C<sub>8</sub>H<sub>8</sub>N<sub>2</sub>O<sub>4</sub>S<sub>2</sub> (space group P-1) by r2SCAN+rVV10 shifted to the HSE06 gap => refractive index at 589 nm in a direction 26° from the a axis 1.63, refractive index at 589 nm in a direction 36° from the b axis 1.80, refractive index at 589 nm at 33° to the c axis 1.86
AuCsSe<sub>2</sub>S (space group C2/c) by r2SCAN+rVV10 => minimum Se–S interatomic distance 2.26 Å, minimum Au–Se interatomic distance 2.42 Å, minimum Cs–Se interatomic distance 3.54 Å
NiY<sub>2</sub>Ge<sub>6</sub> (space group Cmmm) by r²SCAN => mean Bader charge on yttrium atoms 1.63 e, mean Bader charge on nickel atoms -0.37 e, mean Bader charge on germanium atoms -0.48 e
IrRhV<sub>2</sub>Ge<sub>2</sub> (space group Pm) by r²SCAN => computed energy gap 0.54 eV
V<sub>6</sub>InSe<sub>8</sub> (space group P-1) by r²SCAN => maximum integrated spin magnetization within an atomic sphere 2.01 μ_B
Ga<sub>2</sub>AcBO<sub>6</sub> (space group C2/c) by r²SCAN => electric field gradient V<sub>zz</sub> at Ga 8.69 ×10²¹ V/m², Ga-site field-gradient asymmetry parameter 0.33, size of the Ga NMR quadrupolar coupling C<sub>Q</sub> 35.9 MHz, frequency of the uppermost Ga NQR line 18.3 MHz, electric field gradient V<sub>zz</sub> at Ac 47.7 ×10²¹ V/m², Ac-site field-gradient asymmetry parameter 0.98
RaCuSF (space group P4/nmm) by r²SCAN => electron effective mass in the ab plane 0.34 m₀, m<sub>e</sub>* along c 1.3 m₀
AuIrBaSb<sub>2</sub> (space group P4/nmm) by r2SCAN+rVV10 => ρλ figure of merit along the worst transport axis 29.7 ×10⁻¹⁶ Ω m²
ZrCeF<sub>7</sub> (space group P2<sub>1</sub>) by r2SCAN+U => mean Bader basin volume V<sub>Bader</sub> of Ce 17.2 Å³, mean Bader basin volume V<sub>Bader</sub> of Zr 9.9 Å³, mean Bader basin volume V<sub>Bader</sub> of F 16.5 Å³
Co<sub>2</sub>YSi (space group Cmcm) by r²SCAN => total magnetic moment per atom 0.00 μB/atom
PdCa<sub>3</sub> (space group Pnma) by r²SCAN => Re(ε) at 633 nm -9.1, ε″(633 nm) 6.8
C10H4Cl8N2Zn (space group P42nm) by r2SCAN+rVV10 shifted to the HSE06 gap => refractive index extrapolated to infinite wavelength 1.81, electronic part of the relative permittivity (ε<sub>el</sub>) 3.27, index of refraction n for 589 nm light 1.86, optical birefringence (λ → ∞) 0.066, optical anisotropy Δn (589 nm) 0.075, Abbe number 23